DFT results

r2SCAN meta-GGA run on YAl3O6 (R3), +2.25% [0001] uniaxial strain finished: strain energy = 4.449 meV per atom, applied uniaxial stress (σ > 0 for tension) = 6.550 GPa
r2SCAN meta-GGA run on Cu3Au-type VIr3, +3% [001] uniaxial strain (remark: doubtful) finished: strain energy = 15.93 meV per atom
r2SCAN meta-GGA run on La4Ti3O12 (R-3), (11-20)-plane biaxial strain: -1.2% finished: strain energy = 3.434 meV per atom, average in-plane stress (tensile positive) = -3.807 GPa
GGA-PBEsol run on Ga3AlP4 (R3m), [0001] axis strained by -2.4%, remaining dimensions unchanged finished: strain energy = 6.841 meV per atom, applied uniaxial stress (σ > 0 for tension) = -4.316 GPa
HSE06 hybrid DFT run on V2Ru3Zn (P4/mmm), [001] axis strained by -2.4%, remaining dimensions unchanged finished: strain energy = 9.316 meV per atom, applied uniaxial stress (σ > 0 for tension) = -9.601 GPa
WC run on Al (aluminum) (Fm-3m), [111] axis strained by -3.6%, remaining dimensions unchanged (remark: doubtful: the k-mesh, or the interpolation on it, may be too coarse) finished: strain energy = 11.88 meV per atom, applied uniaxial stress (σ > 0 for tension) = -7.277 GPa
GGA-PBEsol run on K3NaMoWO8 (P3m1), -0.5% [11-20] uniaxial strain finished: strain energy = 0.042 meV per atom, applied uniaxial stress (σ > 0 for tension) = -0.182 GPa
PBEsol+U run on ZnCN2 (R-3m), -1.6% biaxial strain in the (11-20) plane finished: strain energy = 5.653 meV per atom, average in-plane stress (tensile positive) = -5.267 GPa